According to r²SCAN+rVV10, Mo(100) + 2.5 F/nm² (adsorbed on the bare surface) (surface unit cell of 0.79 nm²) (remark: a rebuilt layer, which a real surface needn't reach; from a provisional projection; r2SCAN+rVV10's magnetism here may be an artefact) has an average back-bond ICOHP to Mo before surface modification (bonds that stay intact, surface Mo that receives 1 added F) of -2.21 eV and a mean ICOHP per intact Mo–Mo back bond in the modified surface, surface Mo carrying 1 added F of -1.95 eV.